Calculated properties

Compound; Symmetry; Case; Theory; Computed largest Eg near the Fermi energy [eV]; Computed highest occupied to lowest unoccupied eigenvalue gap [eV]
Al7InP2As6; R3m, no. 160; Sn_P (next to 3 Al and 1 In), 1-in-6 replacement; DFT-HSE06; 1.741; 0.000